{"formula": "SrCd₄Sn₂", "sg": "P4₂/mnm", "case": "(211) surface plane", "xc": "r²SCAN", "remark": "on (211), C next to Sr, H to Sn and Sr", "energy barrier for dissociating gaseous CH₄ on the surface (r²SCAN) [eV]": 1.953, "r2SCAN activation energy for dissociation of adsorbed CH₄ [eV]": 2.12, "r²SCAN transition state energy for dissociative chemisorption of CH₄ [eV]": 1.95}
{"formula": "LiLaSb", "sg": "P-6m2", "case": "(10-11) surface plane", "xc": "r²SCAN", "remark": "on the Li side of (10−11), next to La and Li", "energy barrier for dissociating gaseous CH₄ on the surface (r²SCAN) [eV]": 0.54, "r2SCAN activation energy for dissociation of adsorbed CH₄ [eV]": 0.68, "r²SCAN transition state energy for dissociative chemisorption of CH₄ [eV]": 0.54, "final-state energy for CH₄ dissociation onto adjacent sites (r2SCAN) [eV]": -1.40}